Formula  Symmetry  Functional  Crystallographic density D_x [g cm⁻³]  Signed distance to the hull of all other phases (positive above) [meV per atom]  Energy of cohesion [eV per atom]
Cs2NaSb  Cmcm  DFT (PBE)  3.44  -10  1.71